First-principles data

| formula | symmetry | case | method | remark | result |
|---|---|---|---|---|---|
| In_Ni defect 0.3 Å beneath the Ni/Si-terminated (111) surface of NiSi | - | indium atom shifts off its nominal site on relaxing, crystal axes b < a < c | rev-vdW-DF2 | this method missed its lab check on pure metals; metastable, as the impurity lies lower away from the site; reference state: metastable, as a structure with a displaced host atom lies over 1 eV lower | energy change on moving the impurity to this site from an equivalent site 4.0 Å below the surface -2.65 eV |
| Ca/Ge co-substituted wurtzite AlN with cation-site fractions of 12.5% Ca and 12.5% Ge | - | relaxed lattice parameters and positions (zero stress), one Al36Ca6Ge6N48 SQS, no configurational averaging | r2SCAN+rVV10 | - | average Born effective charge of Al perpendicular to the c axis 2.58 e; average cc component of the Born effective charge tensor of Al 2.69 e; average Born effective charge of Ge perpendicular to the c axis 3.05 e; average cc component of the Born effective charge tensor of Ge 3.14 e; average Born effective charge of Ca perpendicular to the c axis 2.14 e; average cc component of the Born effective charge tensor of Ca 2.17 e |
| amorphous HfO2 with 6.7 OH per nm² | - | (cyclopentadienyl)tris(dimethylamido)hafnium adsorbed on a full inhibitor layer of trichloro(propyl)silane (bound by Si(nPr)Cl3 + H* → SiC3H7Cl2* + HCl; 2.5 per nm²), 1.19 nm² cell, gas at 10 Pa | transition-state theory on rev-vdW-DF2//r2SCAN+rVV10 | not checked against measurements; one patch of a glass that a learned potential made; with estimated vibrations | log₁₀ of the equilibrium fractional surface coverage of the undissociated molecule at 250 °C, reactions excluded -9.1 |
| Ru_i in amorphous ZrO2 | - | charge state 0, averaged over the lowest-energy site in each cell | r2SCAN+rVV10 on r2SCAN geometries | not checked against measurements; a learned potential made the glass | dissolution energy relative to bulk Ru 2.82 eV; solution energy relative to a free Ru atom -3.85 eV |
| hydroxylated monoclinic ZrO2(-111) with 4.5×10¹⁴ cm⁻² bridging OH groups | - | reaction O-H* + Zr(NEtMe)4 → O-Zr(NEtMe)3* + HNEtMe (first ligand exchange), surface supercell of 1.33 nm² | rev-vdW-DF2//r2SCAN+rVV10 | r2SCAN+rVV10 missed its lab check on barriers; crowded by its periodic images | activation barrier relative to the adsorbed state 0.15 eV; transition-state energy relative to the separated reactants -1.59 eV; reverse barrier from the adsorbed products 0.92 eV |
| amorphous SiO2 with 4.1 OH/nm² | - | reaction O-[C8H11O2Si]* + HfCl4 → O-HfCl3* + [C8H11O2Si]Cl at a full inhibitor layer of trimethoxy(phenyl)silane (bound by SiPh(OMe)3 + H* → SiC8H11O2* + CH4O; 2.1 per nm²), supercell area of 1.45 nm² | rev-vdW-DF2//r2SCAN+rVV10 | not checked against measurements; one patch of a glass that a learned potential made; the slab has a lower form | transition-state energy relative to the separated reactants 1.37 eV; activation energy from the adsorbed state 2.43 eV; E(adsorbed products) − E(separated reactants) 0.37 eV; overall energy change of reaction from isolated reactants to isolated products 0.88 eV |
| interstitial O atom in a TiN(111)/amorphous HfO2/TiN(111) structure with 5.2 O/nm² added | - | 1.3 angstrom from the electrode's outer atomic plane at interface no. 2, 8.6×10¹³ per square centimetre | PBEsol | one site in one model; the defect moves or rebonds away from this site | defect-induced gain in Bader electrons of the electrode 0.05; oxygen Bader charge -1.34 e |
| electron-impact cracking of InH3(AsH3) gas to InH2(AsH3)⁺ + H + 2e⁻ | - | - | CCSD(T)//ωB97X-D3(BJ) | not checked against measurements | 0 K thermochemical threshold energy 8.98 eV |
| the gas-phase reaction [GaCl2I]2 → 2 GaCl2I | - | - | r2SCAN-D4//PBE0-D3(BJ) | - | heat of dissociation at 298 K 91.1 kJ mol⁻¹ |
| elementary step SiCl2CH3* → SiClCH3* + Cl* on the Ni-terminated (100) surface of δ-Ni2Si (axes b < a < c) | - | - | rev-vdW-DF2 | not checked against measurements | ΔEr (each adsorbed species calculated separately) -0.08 eV |
| gas-phase protolysis MoH2Cp2 + HCOOH → MoH(HCOO)Cp2 + H2 | - | - | ωB97X-D3(BJ) | - | activation entropy at 298 K and 1 bar relative to the separated reactants on the singlet surface -155.3 J/(mol K); ZPE contribution to ΔH‡ relative to the separated reactants on the singlet surface -10.8 kJ mol⁻¹ |
| NH2- and NH-covered beta-phase Si3N4(0001) (6.0 and 6.0 per nm², respectively) | - | Hf atom (in Cl2H3HfN2; bonded to 2 N and 2 Cl, and to 4 N of the surface) of the adsorbed product of the step N-HfCl3* + N2H4 → N-HfCl2(NHNH2)* + HCl (earlier: HfCl4 binds at N-H and loses Cl as HCl), surface coverage 0.67 nm⁻² | PBEsol ΔSCF on r2SCAN+rVV10 geometries | its lab check passed, but had no case like this; its calibration, in a metal, may not carry over; the product may have lower forms; less sure for a transition metal in a compound | Hf 4f7/2 XPS binding energy referred to the vacuum level of the surface before adsorption and calibrated to a single measured peak 19.61 eV |
| Ru(0001) with 1 ML of H in fcc sites | - | surface Ru atom (bonded to H and 9 Ru, and to O of the adsorbate; level with the adsorbate-free surface's top heavy atom) beside intact adsorbed O3, surface coverage 0.99 nm⁻² | r2SCAN ΔSCF on r2SCAN+rVV10 geometries | at best metastable, as a reacted form is lower; a bond of the surface opens | EB(Ru 3d5/2) (EF = 0, calibrated to one experimental line) 280.08 eV; Ru 3d5/2 chemical shift referenced to the substrate's own Ru 3d5/2 line 0.08 eV; initial-state Ru 3d5/2 chemical shift referenced to the substrate signal 0.12 eV; final-state component of the Ru 3d5/2 CLS (referenced to the substrate line) -0.04 eV |
| perovskite compound SrHfO3 | - | Pnma (No. 62), unstressed, pseudo-cubic axes ordered a ≤ b ≤ c | r2SCAN+rVV10 | not checked against measurements | average bond angle at the anions bridging octahedra 157.5 degrees; largest deviation of α, β or γ from 90° 0.3 degrees |
| otherwise clean 2×1-reconstructed Si(001) with the first atom's dimer partner replaced by one Ga atom | - | reaction H* + H* → H2(g) (recombinative desorption) at neighbouring atoms of two dimers in one row (Si-H and Si-H), surface supercell of 2.36 nm² | r2SCAN+rVV10 | a bare dimer is flat rather than buckled in some state | R(H-H) in the transition-state geometry, new bond 0.81 Å; TS bond length of the shorter of the two Si–H bonds that are cleaved 2.21 Å; TS bond length of the longer of the two Si–H bonds that are cleaved 2.24 Å; lower bound on ν‡ (imaginary mode, absolute value) 248 cm-1 |
| hydrogen–tin neutral-atom pair in isolation | - | lowest of the calculated electronic states | scalar-relativistic r2SCAN | - | ε_HOMO(R = 0.6 Å) -5.42 eV; ε_HOMO(R = 0.7 Å) -5.30 eV; ε_HOMO(R = 0.8 Å) -5.16 eV; ε_HOMO(R = 0.9 Å) -4.69 eV; ε_HOMO(R = 1 Å) -4.56 eV; ε_HOMO(R = 1.1 Å) -4.47 eV |
| NiSi2 | Fm-3m | Cd on Ni's site | PBEsol | not checked against measurements | principal value of the isotropic elastic dipole tensor, P (positive = expansive) 21.1 eV |
| Cl-terminated Si(111) (one Cl per top-layer Si atom) | - | surface Si atom (bonded to 3 Si, and to C of the adsorbate; 2.0 Å below the adsorbate-free surface's top heavy atom) beside reacted AlMe3 (split into C2H6AlCl (with Cl from the slab, with no bond to the surface) and CH3 (on Si)), surface coverage 0.87 nm⁻² | PBEsol ΔSCF on r2SCAN+rVV10 geometries | its lab check passed, but had no case like this; other products may be lower | Si 2p3/2 XPS binding energy referred to the vacuum level of the surface before adsorption and calibrated to a single measured peak 105.22 eV; Si 2p3/2 chemical shift referenced to the substrate's own Si 2p3/2 line 0.09 eV |
| ordered Hf0.5Zr0.5O2 | Pc, #7 | vacancy–aluminum complex (VO–AlZr), ordered alloy, ground-state structure in each charge state | HSE06 | the supercell may bias an open shell's anisotropy; its two charges lie on unlike sites or axes; not checked against measurements | thermodynamic transition level ε(+1/0) relative to the valence band maximum at a hydrostatic volumetric strain of -1.5% 3.950 eV; thermodynamic transition level ε(+1/0) relative to the valence band maximum at a hydrostatic volumetric strain of +1.5% 4.230 eV; ε(+1/0) − E_VBM at -2% biaxial (001) strain 3.991 eV; ε(+1/0) − E_VBM at +2% biaxial (001) strain 4.232 eV; CTL (+1/0) referenced to the valence band edge at -1% strain, uniaxial loading along [100] 4.057 eV; CTL (+1/0) referenced to the valence band edge at +1% strain, uniaxial loading along [100] 4.121 eV |
| clean (001) surface of C54-type TiSi2 | - | reaction [C6H6N]* + MoO2Cl2 → Cl* + [C6H6N]MoO2Cl* at a full inhibitor layer of aniline (bound by aniline → C6H6N* + H*; 4.5 per nm²), lateral cell area 1.57 nm², under 10 Pa of gas | transition-state theory on r2SCAN+rVV10 | not checked against measurements; from a constrained structure, not a true saddle; the slab has a lower form; the top may be a constrained point on the way into the layer; with estimated vibrations | Arrhenius Ea of the reaction from the adsorbed state at 400 °C 1.10 eV; log10 of the frequency factor for reaction of the adsorbed molecule in s⁻¹ at 400 °C 12.2; log10(k/s⁻¹) from the adsorbed state at 400 °C 4.0; log kb (base 10, backward reaction, s⁻¹) at 400 °C -5.0; log10 of the reactive uptake coefficient at 400 °C -10.8 |
| In2O3 (amorphous) | - | O atom (bonded to 4 In at 2.07 to 2.25 Å), defect-free quenched configuration #2 | HSE06 on r2SCAN geometries | such values missed their lab check; a learned potential made the glass | nuclear quadrupole coupling constant C_Q of ¹⁷O 3.16 MHz |
| shorted MIM capacitor with a wurtzite Al0.67Sc0.33N(0001) dielectric and Al(111) electrodes | - | 8 cation planes thick, ordered alloy with zigzag chains of the rarer cation, fcc Al strained to fit the film, abrupt single-domain model, with 1 N added for each outermost cation at its top interface, polarized toward the top interface, at the interface that the polarization points toward | r2SCAN+rVV10 | not checked against measurements; an electrode reconstructed | areal number density of film Sc to electrode Al contacts 10.9 per nm²; minimum d(Sc–Al) across the interface (film Sc, electrode Al) 2.90 Å; ⟨d⟩ of Sc(film)–Al(electrode) contacts 3.16 Å |
| pristine amorphous Al2O3 surface | - | reaction Al* + 3 HCl(g) + 2 pyridine(g) → Al vacancy holding 3 H + AlCl3(py)2(g) (py = pyridine) at a top Al atom (originally bonded to 3 O), cell area 1.11 nm² | HSE06-D3(BJ)//r2SCAN+rVV10 | not checked against measurements; one patch of a glass that a learned potential made | net reaction energy per atom removed -4.53 eV |
| gas-phase dissociation SiMe2(OSiMe3)2⁺ → SiMe2(OSiMe3) + OSiMe3⁺ (rearranged) | - | parent molecule: octamethyltrisiloxane | ωB97M-V//ωB97X-D3(BJ) | not checked against measurements | ΔE of dissociation at 0 K 3.15 eV |
| dissociative attachment process e + SiClBr2I → I⁻ + SiClBr2 in the gas phase | - | - | B2GP-PLYP-D3(BJ)//ωB97X-D3(BJ) | not checked against measurements | 0 K thermochemical threshold energy 0.07 eV |
| 2H-MoS2 | P63/mmc, #194 | carbon interstitial (C_i) | HSE06 | a lower state may be missing; this method missed its lab check on levels | ZPL energy for hole capture by the -1 charge state 0.75 eV; relaxation energy for hole capture in charge state -1 0.57 eV; mean phonon energy of the q → q + 1 hole-capture transition with q = -1 27 meV; Huang–Rhys factor (lower bound) for hole capture in the -1 charge state 20.9; classical barrier for nonradiative hole capture in charge state -1 0.01 eV |
| clean (110) facet of W | - | reaction Mo(cht)(CO)3 → C10H7MoO3* + H* (by C-H scission; Mo(cht)(CO)3 = tricarbonyl(cycloheptatriene)molybdenum) at a full inhibitor layer of aniline (bound by aniline → C6H6N* + ½ H2; 2.0 per nm²), less one molecule per cell,, supercell area of 1.48 nm² | r2SCAN+rVV10 | - | C–H distance of the forming or breaking bond in the activated complex 1.51 Å; H–W distance of the forming or breaking bond in the activated complex 1.82 Å; C–W distance of the forming or breaking bond in the activated complex 2.25 Å |
| gaseous ZrH4⁻ | - | doublet, anion of: zirconium tetrahydride | ωB97X-D3(BJ) | - | Zr–H distance (center to ligand) 1.946 Å; smallest hydrogen–zirconium–hydrogen angle 104 degrees; maximum H-Zr-H angle 120 degrees |
| scission of PtCl(CO)* into Pt(CO)* and Cl* on the (011) face of PtSi terminated by Si (axes b < a < c) | - | - | harmonic transition-state theory on rev-vdW-DF2 | this method missed its lab check on barriers | log10 of the rate constant of the forward reaction in s⁻¹ at 200 °C 11.5; log10 of the rate constant of the forward reaction in s⁻¹ at 300 °C 11.6; log10 of the rate constant of the forward reaction in s⁻¹ at 400 °C 11.7; log10 of the site-normalized backward rate constant in s⁻¹ at unit coverages, 300 °C 5.2 |
| interstitial H in amorphous In-Zn oxide (In:Zn = 1:2) | - | charge -1, with H bonded to Zn at 1.55 Å, In at 2.20 Å, and 2.35 Å from the nearest O | r2SCAN | a learned potential made the glass; this method's wavenumbers just missed their lab check | highest H vibrational frequency in the harmonic approximation 1906 cm-1; q_Bader(H) -0.43 e |
| Nb | Im-3m, #229 | fully relaxed (112)[-1-11] shear deformation | r2SCAN | not checked against measurements; the structure may change to another form before the highest stress | engineering shear strain at peak shear stress 21 % |
| reaction MoH2(Cp)* → MoH2* + (Cp)* on Mo(111) | - | - | RPBE//rev-vdW-DF2 | - | forward barrier Ea,fwd, referenced to the adsorbed reactant 1.24 eV |